DFT results

ordered Al$_{1.75}$Ga$_{0.25}$NP in P1, No. 1 was studied in r2SCAN meta-GGA, where its ΔE$_{mix}$ vs. Cm Ga$_{2}$NP and Cm Al$_{2}$NP equals 19.18 meV atom⁻¹.